According to harmonic transition-state theory on r2SCAN+rVV10//rev-vdW-DF2, cleavage of SiH3CH3* into SiH2CH3* + H* on a CoSi2(111) slab terminated by Si and pre-covered by 6.3 CH2CHCH2 per nm² (lateral cell area: 1.12 nm²) (remark: the same calculation in rev-vdW-DF2 missed its lab check on clean surfaces' barriers; the surface itself rearranges; the layer rearranges into a higher form than its reference, and a lower one may exist; the search may have missed a lower arrangement of the layer; no saddle was found on the path) has a log10 of the backward rate constant in s⁻¹ (300 °C, per site at unit coverages) of -1.5. At the optB88-vdW//rev-vdW-DF2 level, the cleavage of cyclo[C(CH3)(SiCl2)CHCHCHCH]* into (MeCp)* and SiCl2* on the (010)-oriented, Sc/Si-terminated ScSi surface (axes c < a < b) (remark: the same calculation in rev-vdW-DF2 missed its lab check; the path may rise further; the barrier may be far too high, as the path may not begin at the reactant's lowest pose; only an estimate, as no saddle converged; further bonds break past the saddle) shows an activation barrier from the adsorbed reactant of 0.27 eV.